{"formula": "HfZrO4", "sg": "P-1", "case": "Na on Zr's site, an ordered alloy", "xc": "DD-RSH-CAM", "distance from the Na atom to its nearest neighbour, O (charge -3) [Å]": 2.19, "displacement of the Na atom from the lattice site (charge -3) [Å]": 0.07}
{"formula": "single Ru adatom on the Ta(110) surface whose outermost layer is one-quarter In", "xc": "RPBE", "remark": "not checked against measurements; the added element's arrangement is assumed", "hopping diffusion barrier in the easiest direction [eV]": 1.678}
{"formula": "Ir", "sg": "Fm-3m, no. 225", "case": "substitutional Pb dopant", "xc": "PBEsol + defect scattering theory", "residual resistivity in the dilute limit [μΩ cm per at.%]": 4.30}
{"formula": "MoSi2", "sg": "I4/mmm, no. 139", "case": "free-standing (001) nanofilm (thickness 1.17 nm), 9 atomic layers, both faces Si-terminated and cut 1.29 Å above the next Mo layer, 300 K, current along [010]", "xc": "PBEsol on rescaled r2SCAN geometries", "remark": "not checked against measurements", "ballistic conductance per width [G₀/nm]": 3.82, "ballistic conductance per cross-sectional area [×10¹⁵ S/m²]": 0.253, "ratio to the bulk's ballistic conductance per area": 2.15, "ratio to the bulk's conductivity (at the same constant relaxation time)": 1.87}
{"formula": "CHCCHCC* fragmentation step giving CCHCC* + CH* on an Ru(0001) slab", "xc": "optB88-vdW//rev-vdW-DF2", "remark": "the same calculation in rev-vdW-DF2 missed its lab check", "activation barrier from the adsorbed reactant [eV]": 1.25}
{"formula": "bare Mo(110)", "case": "bis(tert-butylimido)bis(dimethylamido)molybdenum adsorbed on a full inhibitor layer of butanal (bound by butanal → C4H7O* + ½ H2; 5.9 per nm²), 1.54 nm² cell, gas at 10 Pa", "xc": "transition-state theory on optB88-vdW//r2SCAN+rVV10", "remark": "not checked against measurements; with estimated vibrations", "log10 of the equilibrium fractional coverage by the intact molecule, ignoring reactions (250 °C)": -7.7}
{"formula": "Co_4/SiO2(101) (α-cristobalite, 4.9 Si-CH3 nm⁻²)", "case": "lowest form found, unreacted with the surface", "xc": "r2SCAN+rVV10", "remark": "this method missed its lab check; rests on an intact structure that is metastable against reacting with the surface; the reference is hcp Co, though this method puts fcc lower", "energy per atom relative to the bulk metal [eV]": 2.81}
{"formula": "Te-doped rutile TiO2 (4 Te replacing Ti in 8 formula units)", "case": "one quasi-random cell, stress-free, space group P1, the ideal rutile cell's axes a ≤ b, single domain at 0 K and fixed strain", "xc": "r2SCAN+rVV10 with PBEsol's Born charges and ε∞", "remark": "this method missed its lab check; functionals give different forms of the rutile cell; the cell is polar, so this may be a frozen ferroelectric's response; undoped rutile TiO2 comes out much too soft", "mean static permittivity": 36.7, "static permittivity along a": 40.0, "static permittivity along b": 33.4, "static permittivity along c": 36.8}
{"formula": "non-crystalline Ga-Zn oxide of metal composition Ga:Zn = 1:5", "case": "Zn atom (bonded to 3 O; to 4 O without the defect; 2.14 Å from the defect) at an O vacancy holding two H (charge +2; as one H on metal and a hydroxyl; the missing O was bonded to 4 Zn; nearest metals Zn at 2.1 Å, Zn at 2.2 Å, Zn at 2.3 Å, Zn at 2.8 Å and Zn at 3.7 Å)", "xc": "LAK on r2SCAN geometries", "remark": "such values missed their lab check; a learned potential made the glass", "quadrupole coupling C_Q of ⁶⁷Zn [MHz]": 51.6}
{"formula": "clean NiSi(010) surface (indexed in Pnma with b as the shortest axis)", "case": "C atom (in CH3Al; bonded to 3 H and Al) of reacted AlHMe2 (split into CH4Al (on Ni and Si) and CH3 (on Si)), coverage 0.89 per nm²", "xc": "RPBE ΔSCF on r2SCAN+rVV10 geometries", "remark": "not checked against measurements; the thin slab distorts; the surface is metastable, as it has a lower form; other products may be lower", "core-level C 1s binding-energy shift (relative to C bonded to 3 H and Al in gaseous AlHMe2, after adding the adsorbate-free surface's work function) [eV]": -2.10}
{"formula": "gas-phase dissociation SeMe(NHMe) → Se(NHMe) + CH3", "xc": "CCSD(T)//ωB97X-D3(BJ)", "remark": "not checked against measurements", "bond dissociation energy at 0 K [eV]": 2.29}
{"formula": "an isolated pair of neutral F and Tl atoms", "case": "lowest electronic state found, relative to the separate atoms", "xc": "scalar-relativistic LDA", "remark": "not checked against measurements", "interaction energy (0.25 Å apart) [eV]": 7046.9, "interaction energy (0.3 Å apart) [eV]": 4534.7, "interaction energy (0.35 Å apart) [eV]": 3053.6, "interaction energy (0.4 Å apart) [eV]": 2139.0, "interaction energy (0.45 Å apart) [eV]": 1538.9, "interaction energy (0.5 Å apart) [eV]": 1125.3}
{"formula": "InGaZnO4 quenched into the amorphous state at 3 K ps⁻¹", "case": "O atom (neighbours Ga at 1.81 Å (which has 3 O), Zn at 1.89 Å (4 O), In at 2.16 Å (6 O); 2.97 Å from the defect) at an O vacancy (charge +1; the missing O was bonded to 1 In, 1 Ga and 2 Zn; nearest metals Ga at 1.8 Å, Zn at 2.1 Å, Zn at 2.5 Å, In at 2.6 Å and Ga at 3.5 Å)", "xc": "r2SCAN meta-GGA", "remark": "a learned potential made the glass; it may ionize in a larger cell; this form is never the stable one in HSE06", "net s spin on the atom (in its PAW sphere) [electrons]": 0.005, "net p spin on the atom (in its PAW sphere) [electrons]": 0.043}
{"formula": "SiMe3(OMe) adsorbed on hydroxylated α-Al2O3(0001), with 15.3 bridging OH per nm²", "case": "coverage 0.73 per nm², intact", "xc": "r2SCAN+rVV10", "deformation energy of the surface [eV]": 0.04, "deformation energy of the adsorbate [eV]": 0.03, "interaction energy of the deformed adsorbate and surface [eV]": -0.81, "nonlocal dispersion term of the adsorption energy [eV]": -0.36}
{"formula": "fcc Ba", "xc": "r2SCAN meta-GGA", "remark": "the lattice has imaginary phonons at 295 K in one or more functionals", "lattice constant a [Å]": 6.450}
{"formula": "MoNI* → MoI* + N* on the Mo/N-terminated β-Mo2N(001) surface", "xc": "RPBE//rev-vdW-DF2", "remark": "this method puts whole depositions too far uphill", "reaction energy (each species adsorbed separately) [eV]": 0.82}
{"formula": "perovskite SrTiO3 with 4 Ca for Sr in 8 formula units", "case": "one quasi-random cell, (001) film clamped to the lattice of LaNiO3, space group Pm, pseudocubic axes a ≤ b", "xc": "DFT (PBEsol)", "remark": "the same calculation in r2SCAN+rVV10 missed its lab check; the perovskite cell's tilts and polarity may come from its cation order; for one orientation of the dopants; the cell is polar, so this may be a frozen ferroelectric's response; r2SCAN+rVV10 missed a lab check of how strain shifts anatase's soft mode; omits the quantum motion that keeps real SrTiO3 non-polar", "soft-mode frequency along a [cm-1]": 99, "soft-mode frequency along b [cm-1]": 32, "soft-mode frequency along c [cm-1]": 109, "soft-mode share of the ionic permittivity along a": 0.14, "soft-mode share of the ionic permittivity along b": 0.12, "soft-mode share of the ionic permittivity along c": 0.20}
{"formula": "wurtzite BeO", "sg": "P63mc", "case": "interstitial B", "xc": "HSE06 hybrid DFT", "remark": "a lower state may be missing; the host's gap may be too narrow; this method missed its lab check", "transition level above valence band (+1/0) [eV]": 5.37, "transition level below conduction band (+1/0) [eV]": 4.19, "transition level above valence band (0/-1) [eV]": 6.65, "transition level below conduction band (0/-1) [eV]": 2.92, "transition level above valence band (-1/-3) [eV]": 7.38, "transition level below conduction band (-1/-3) [eV]": 2.18}
{"formula": "Rb + Cd system (two neutral atoms in free space)", "case": "lowest electronic state found, spin-unrestricted", "xc": "scalar-relativistic r2SCAN", "expectation value of S² (2.2 Å apart)": 0.76, "expectation value of S² (2.4 Å apart)": 0.76, "expectation value of S² (2.6 Å apart)": 0.75, "expectation value of S² (2.8 Å apart)": 0.76, "expectation value of S² (3 Å apart)": 0.76, "expectation value of S² (3.25 Å apart)": 0.76}
{"formula": "GaN", "case": "complex formed by a vacancy on the Ga sublattice and a substitutional B impurity at the Ga site, charge 0, spin 3/2, about C1 symmetry, nucleus: B with 4 N at 1.60 to 1.66 Å, part of the defect, 1.6 Å from the atom with the most spin", "xc": "r2SCAN on HSE06 geometries", "quadrupole coupling eQVzz/h of ¹¹B [MHz]": -0.25, "net spin on the atom (in its Voronoi cell) [electrons]": -0.015}
{"formula": "gas-phase dissociative electron attachment e⁻ + SiH3(NsBu2) → SiH3 + NsBu2⁻", "xc": "B2GP-PLYP-D3(BJ)//ωB97X-D3(BJ)", "remark": "not checked against measurements", "thermochemical threshold energy at 0 K [eV]": 2.88}
{"formula": "single Zn interstitial in amorphous sp² BN", "case": "charge +2, Fermi level at mid-gap, mean over cells' lowest sites", "xc": "r2SCAN+rVV10 on r2SCAN geometries", "remark": "not checked against measurements; the glass is a bond-switching model; the glass settled further in some cells", "solution energy (against bulk Zn) [eV]": 1.55, "solution energy (against a free Zn atom) [eV]": -0.13}
{"formula": "hydroxyl-terminated monoclinic HfO2(-111) with 2.3 terminal and 2.3 bridged OH per nm²", "case": "band of the antisymmetric deformation of CH3 bonded to Si (6 modes per cell) at the reacting site after the step O-H* + SiMe3(NMe2) → O-SiMe3* + HNMe2, 1.3 nm² cell", "xc": "DFT (PBEsol)", "remark": "such values missed their lab check in r2SCAN+rVV10; the product may have lower forms", "harmonic wavenumber (intensity-weighted mean) [cm-1]": 1381}
{"formula": "dissociation of adsorbed CHC into adsorbed C2 and H on the Co/Si-terminated CoSi(100) surface", "xc": "harmonic transition-state theory on rev-vdW-DF2", "remark": "this method missed its lab check on barriers", "log10 of the forward rate constant in s⁻¹ (200 °C)": 5.3, "log10 of the forward rate constant in s⁻¹ (300 °C)": 6.6, "log10 of the forward rate constant in s⁻¹ (400 °C)": 7.5, "log10 of the backward rate constant in s⁻¹ (300 °C, per site at unit coverages)": 10.1}